Compound, System, Functional, Remark, Initial-state O 1s core-level binding energy shift relative to the O average in the defect-free film [eV], "ΔEB(O 1s, initial state) with respect to the same site in the defect-free cell [eV]"
"InGaZnO4 (amorphous, low density, 5.53 g/cm³)", "O atom (neighbours Ga at 1.81 Å (which has 5 O), Zn at 1.93 Å (4 O), Zn at 1.96 Å (4 O); 3.48 Å from the defect) at an O vacancy holding one H (charge +1; as H on metal; the missing O was bonded to 1 Ga and 3 Zn; nearest metals Ga at 1.9 Å, Zn at 2.1 Å, Zn at 2.7 Å, Zn at 3.3 Å and Zn at 3.4 Å)", r²SCAN, "not checked against measurements; a learned potential made the glass; without the cell's charged background, about 0.2 eV higher per unit of positive charge; with the core hole its sign may differ", -0.82, -0.35